Task: estimate the DD-PBE0 on HSE06 geometries result for the (Si_Zr–Al_Zr) defect complex in m-zirconium dioxide (charge 0, spin 1/2, about C1 symmetry, nucleus: Zr with 7 O at 2.07 to 2.22 Å, 2.22 Å from the atom with the most spin) (remark: a lower, rearranged state exists; the isotropic part is numerically unsure by about 3 MHz; the isotropic part lacks core polarization).
Answer: isotropic component of the ⁹¹Zr hyperfine tensor 10.4 MHz